Computed values

According to r2SCAN+rVV10, Rh14SiGe (#42) has a density of states within about 0.4 eV of the Fermi level of 1.233 states/eV per atom. According to DFT-PBEsol, Zr12Al5InN6 (#189) has a density of states within about 0.4 eV of the Fermi level of 0.380 states/eV per atom and an energy of mixing from Zr2InN and Zr2AlN in the P63/mmc structure of 2.454 meV/atom. At the HSE06+D3(BJ) level, InGaSe3 (#11) (remark: doubtful: it includes the strain energy of another functional's geometry) shows an energy of formation of -0.5 eV per atom. According to OFR2, W substituting for Fe in FeIr3 (P4/mmm) (1 in 8) has a density of states within about 0.4 eV of the Fermi level of 0.944 states/eV per atom, a spin polarisation near the Fermi level of 2.23 %, a net spin moment of the cell of 3.063 μB and a largest spin moment on one atom of 2.762 μB. At the DFT-PBEsol level, the Fe_Ni defect (site 3 of 5) in TaMn3Ni12 (#123) (8.33% Fe) shows a density of states within about 0.4 eV of the Fermi level of 0.972 states/eV per atom, a spin polarisation near the Fermi level of 15.75 %, a net spin moment of the cell of 14.59 μB and a largest spin moment on one atom of 3.245 μB. At the hybrid DFT (HSE06) level, a neutral H interstitial in MnCr2GeS6 (R3) (30-atom cell) shows a calculated gap between filled and empty levels of 0.000 eV, a net spin moment of the cell of 32 μB and a largest spin moment on one atom of 4.445 μB. According to HISS, the (001) face of calcium carbonate-IIIb (#2) (12.4 Å film) (remark: doubtful: it includes the strain energy of another functional's geometry) has a surface energy of 0.4 J/m². Experimentally, CaCO3 (R-3c) has a surface energy of 0.23 J/m² (experimental). According to r2SCAN+D3(BJ), the Sb_Se defect (next to 3 Nb) in NbMoS2Se2 (#156) (1 in 8) has a density of states within about 0.4 eV of the Fermi level of 0.306 states/eV per atom.